DFT results

Calculations on O-site N (N_O) (site 5 of 5) in Ag₂Nb₄O₁₁ [R3c] (1 out of 22) with MACE-MPA-0+D3(BJ) (machine-learned potential) yield a ΔE_sub of 4.14 eV.

With MACE-MPA-0 (machine-learned potential), we obtain for Se-site Br (Br_Se) in a sheet of gallium selenide (1 out of 18) a ΔE_sub of 0.22 eV.

Calculations on Sn-site In (In_Sn) (site 2 of 2) in Ge₃Si₂Sn [P1] (1 out of 4) with MACE-MPA-0 (machine-learned potential) yield a ΔE_sub of 0.27 eV.

With MACE-MPA-0 (machine-learned potential), we obtain for S-site Se (Se_S) in Be₅O₄S [R3m] (1 out of 4) a ΔE_sub of 1.68 eV.

With DFT-PBE, we obtain for N substituting for O (3-fold site) in SnSiO4 [Cmmm] (1 in 16) (remark: doubtful: it includes the strain energy of another functional's geometry) a ΔE_sub of 4.50 eV.

With DFT-PBE, we obtain for Sn at a substitutional site (Sn_Cd) in hcp cadmium [P6₃/mmc] (biaxial ε∥ = +2% on (0001), doping level 1/36) a ΔE_sub of 0.28 eV.

With DFT-PBE, we obtain for Mg-site Na (Na_Mg) in MgSe₂Zn [P6₃mc] ((0001) biaxial strain ε∥ = +1.2% (ordered-cell indexing), 1 of 8 sublattice sites) a ΔE_sub of 2.07 eV.

With PET-OMAD-S (machine-learned potential), we obtain for Cd substituting for Na in Na2CaOF2 [P4/mmm] (1 in 8) a ΔE_sub of 1.99 eV.

Calculations on Hg substituting for Cd in CdAl2Se4 [I41/amd] (1 in 4) with PET-OMAD-S (machine-learned potential) yield a ΔE_sub of 0.70 eV.

With PET-OMAD-S (machine-learned potential), we obtain for C-site B (B_C) (site 6 of 6) in C₆MoSi₅ [Cm] (1 out of 18) a ΔE_sub of 0.58 eV.

With LAK, we obtain for Sn substituting for Mg (site 2 of 2) in Mg2GeSiO6 [R3] (1 in 8) (remark: doubtful: it includes the strain energy of another functional's geometry) a ΔE_sub of 7.25 eV.

With DFT-PBEsol, we obtain for Ga-site In (In_Ga) (site 1 of 3) in Al₃As₄Ga₃P₂ [P3m1] (1 out of 9) a ΔE_sub of 0.45 eV.

Calculations on Hf at a substitutional site (Hf_Sc) in fcc scandium (1 out of 27) with vdW-DF (remark: doubtful: it includes the strain energy of another functional's geometry) yield a ΔE_sub of 0.08 eV.

Calculations on Ga substituting for Zn (site 1 of 3) in Hg2Zn3S2Te3 [Cm] (1 in 9) with MACE-MPA-0 (machine-learned potential) yield a ΔE_sub of 0.48 eV.

With DFT-PBE, we obtain for N-site O (O_N) (site 2 of 2) in beta-germanium nitride [P6₃/m] (1 out of 16) a ΔE_sub of -0.78 eV.

Calculations on O-site Cl (Cl_O) (site 1 of 2) in Mg₂O₃Zn [Immm] (1 out of 15) with SevenNet-0+D3(BJ) (machine-learned potential) yield a ΔE_sub of 4.44 eV.

Calculations on As-site Si (Si_As) (site 1 of 4) in As₄Ga₅P [Cm] (1 out of 20) with DFT-PBEsol (remark: doubtful) yield a ΔE_sub of 1.22 eV.

Calculations on I substituting for Se in NbSSe [P-6m2] (1 in 8) with PET-OMat-S (machine-learned potential) (remark: doubtful: it includes the strain energy of another functional's geometry) yield a ΔE_sub of 0.16 eV.

With DFT-PBE, we obtain for Sc-site Hf (Hf_Sc) (site 1 of 2) in InN₃Sc₂ [P3̄m1] (1 out of 12) (remark: doubtful) a ΔE_sub of -0.21 eV.

Calculations on O-site P (P_O) (site 7 of 8) in MgO₈Zn₇ [P3m1] (1 out of 24) with SevenNet-l3i5 (machine-learned potential) yield a ΔE_sub of 4.03 eV.

Calculations on Ni-site Cu (Cu_Ni) in CaNi₂Si [P6₃/mmc] (1 out of 16) with PET-OMat-S (machine-learned potential) yield a ΔE_sub of 0.40 eV.

Calculations on As-site Te (Te_As) in AlAsGaN [R3m] (1 out of 7) with DFT (LDA) yield a ΔE_sub of 0.76 eV.

With DFT-PBEsol, we obtain for Ba-site Sr (Sr_Ba) in perovskite barium stannate (1 out of 8) (remark: doubtful) a ΔE_sub of 0.19 eV.

Calculations on Ga substituting for Al (next to 6 Al, 2 Cu, 2 Mo and 2 Ta) in TaMoCuAl5 [P4/mmm] (1 in 20) with DFT-PBEsol yield a ΔE_sub of 0.13 eV.

Calculations on Cr-site Fe (Fe_Cr) in CrMo₂N₄Nb [P6̄m2] (1 out of 4) with PET-OMat-S (machine-learned potential) yield a ΔE_sub of 1.50 eV.

With PET-OMat-S (machine-learned potential), we obtain for N substituting for C (next to 4 Si) in SiGeC2 [P-4m2] (1 in 16) a ΔE_sub of -0.93 eV.

With DFT-PBE, we obtain for Sn-site Al (Al_Sn) in a sheet of MgSnTe₄Ti (1 out of 4) a ΔE_sub of 0.16 eV.

With DFT-r2SCAN, we obtain for vanadium-site Fe (Fe_V) in Cr₂O₆V [P4₂/mnm] (1 out of 4) (remark: doubtful: it includes the strain energy of another functional's geometry) a ΔE_sub of 4.76 eV.

Calculations on P substituting for S (site 4 of 9) in Hf3Zr2S9Se [Cm] (1 in 18) with rVV10 yield a ΔE_sub of 2.55 eV.

Calculations on In substituting for Mg (next to 1 Se and 3 Te) in CdMg3SeTe3 [Pmm2] (1 in 12) with MACE-MPA-0 (machine-learned potential) yield a ΔE_sub of 1.75 eV.

Calculations on Al-site Zn (Zn_Al) (site 1 of 2) in Al₂N₄ScY [P2/m] (1 out of 8) with DFT (LDA) yield a ΔE_sub of 3.61 eV.

Calculations on S-site I (I_S) in a sheet of Ge₄SSe₃ (1 out of 4) with DFT-PBEsol (remark: doubtful) yield a ΔE_sub of 1.04 eV.